formula  symmetry  case  lab value  theory  remark  result
Cd2WMoO8  P2  +2.4% uniaxial strain along [001]  -  PBE  doubtful  m_h* (harmonic average over directions) 1.901 m_e
Ta2O5  Cmmm  +3% uniaxial strain along [100]  -  PW91  -  m_h* (harmonic average over directions) 2.337 m_e
Na2CO3  C2/m  +2.4% biaxial strain in the (100) plane  -  revPBE+D3(BJ)  doubtful  m_h* (harmonic average over directions) 3.073 m_e
O2Ti-B  -  -1.2% biaxial strain in the (010) plane  unstrained O2Ti (anatase, I41/amd): hole mass = 0.8 m_e (298 K)  optB88-vdW  -  m_h* (harmonic average over directions) 3.402 m_e; elastic strain energy 3.531 meV per atom; average in-plane stress (tensile positive) -4.000 GPa
LiBiZr2O6  P4/mmm  -  -  PBE  doubtful  m_h* (harmonic average over directions) 1.690 m_e
GaLu3O6  Cm  -  -  PBEsol  doubtful  m_h* (harmonic average over directions) 1.154 m_e
GeH2O4Sr  I-42d  -  -  vdW-DF-cx  -  m_h* (harmonic average over directions) 2.774 m_e
Ca3AsPO8  R3m  -  -  PBE  doubtful  m_h* (harmonic average over directions) 2.857 m_e
ordered WS1.25Se0.75  P3m1  -1.5% biaxial strain in the (0001) plane, other dimensions held  -  GFN1-xTB (tight binding)  -  m_h* (harmonic average over directions) 1.314 m_e; elastic strain energy 5.864 meV per atom; average in-plane stress (tensile positive) -3.669 GPa
ordered Hf0.5Zr0.5O2  Pc  +0.8% biaxial strain in the (001) plane  -  r2SCAN  -  m_h* (harmonic average over directions) 1.743 m_e; elastic strain energy 1.840 meV per atom; average in-plane stress (tensile positive) 3.626 GPa
Ba2O6SnTi  Fm-3m  -  -  vdW-DF-C09  doubtful  m_h* (harmonic average over directions) 1.116 m_e
C2SiTi  P6_3mc  -  -  PBE  -  m_h* (harmonic average over directions) 0.597 m_e
C6Si5Sn  R3  +1.6% biaxial strain in the (0001) plane  -  PBE+D3(BJ)  -  m_h* (harmonic average over directions) 0.616 m_e
ordered Cd0.2Hg0.2Zn0.6S  R3m  +1.6% biaxial strain in the (0001) plane  -  r2SCAN  -  m_h* (harmonic average over directions) 0.419 m_e; elastic strain energy 3.891 meV per atom; average in-plane stress (tensile positive) 1.832 GPa
CaAl2ZrO6  R32  -  -  WC  -  m_h* (harmonic average over directions) 0.967 m_e
ordered Ge0.5Si0.5O2  P6_3  -  -  WC  -  m_h* (harmonic average over directions) 2.100 m_e
Cu4In3O8Sc  P2/m  on the lattice of Cu4In3GaO8  -  PBEsol  doubtful  m_h* (harmonic average over directions) 2.795 m_e
AlAs2Ga2P  Imm2  -0.5% biaxial strain in the (001) plane  -  mBJ  -  m_h* (harmonic average over directions) 0.264 m_e
B5GaN6  P-62m  -1.6% biaxial strain in the (11-20) plane  -  SCAN  -  m_h* (harmonic average over directions) 0.968 m_e
cubic BaCl2  Fm-3m  +1.5% uniaxial strain along [001], other dimensions held  -  WC  -  m_h* (harmonic average over directions) 1.161 m_e
6H-CSi  P6_3mc  +1% biaxial strain in the (10-10) plane  unstrained CSi (6H, P63mc): hole mass = 1 m_e  GFN1-xTB (tight binding)  -  m_h* (harmonic average over directions) 1.013 m_e
ordered AlP0.125As0.75Sb0.125  Pmm2  -  -  PBEsol  doubtful  m_h* (harmonic average over directions) 0.422 m_e
Sn2GeSi7  Cm  -2% biaxial strain in the (010) plane  -  PBEsol  doubtful: the gap is so narrow that the bands may be inverted  m_h* (harmonic average over directions) 0.170 m_e
ordered Mo0.25W0.75S2  Imm2  -1.6% biaxial strain in the (001) plane  -  GFN1-xTB (tight binding)  -  m_h* (harmonic average over directions) 0.690 m_e; elastic strain energy 4.207 meV per atom; average in-plane stress (tensile positive) -2.576 GPa
InGa4N5  R3m  -  -  optB88-vdW  -  m_h* (harmonic average over directions) 0.385 m_e
ordered W0.75Mo0.25S1.75Te0.25  -  nanosheet, -1.2% biaxial strain in its plane  -  PBE  doubtful  m_h* (harmonic average over directions) 0.518 m_e
Br2Pb  P4_2/mnm  -  -  LDA  -  m_h* (harmonic average over directions) 1.134 m_e
BrCl5Rb6  Cmmm  -  -  PBE  doubtful  m_h* (harmonic average over directions) 1.460 m_e
matlockite-type SrFBr  P4/nmm  +3.6% shear strain between [001] and [110]  -  PBE+D3+SOC  -  m_h* (harmonic average over directions) 1.144 m_e
Sn4S5Se3  R3m  -2.25% uniaxial strain along [1-100]  -  PBEsol  doubtful  m_h* (harmonic average over directions) 0.631 m_e
LaLiO9SrZr3  P3m1  -  -  PBEsol  -  m_h* (harmonic average over directions) 1.562 m_e
Ag3Se2Tl  C2/m  -0.8% biaxial strain in the (001) plane  -  WC  doubtful  m_h* (harmonic average over directions) 0.239 m_e